{"compound": "Bi₂GaIn", "space_group": "P3m1, #156", "method": "MACE-MPA-0 (machine-learned potential)", "atomic volume [Å^3/atom]": 35.9}